Calculated properties

Formula; Symmetry; Functional; Result
KHgClF2; Pm; r2SCAN meta-GGA; net magnetization 0.0 μ_B/atom
intermetallic La2MgBi4; P-4m2; r2SCAN meta-GGA; atomic volume 33 Å³ per atom
NbReO4Cl4; Cm; r²SCAN+rVV10; atomic volume 20 Å³ per atom
barium manganese oxide (BaMn2O4); Pbcm; r²SCAN+U+rVV10; formation enthalpy -2.3 eV per atom